Calculated properties

Within r²SCAN, monoclinic MgCdS2 (No. 7) is found to have a calculated band gap Eg of 2.34 eV.

B4P2AsSb (R3m) was studied in HSE, where its calculated band gap Eg equals 0.89 eV.

Within HSE, trigonal Mg2Hg2SSe3 (No. 156) (-3% (10-10) biaxial strain) is found to have a calculated band gap Eg of 0.89 eV.

SiGe3 (Cmcm) was studied in GGA-PBEsol, where its calculated band gap Eg equals 0.28 eV.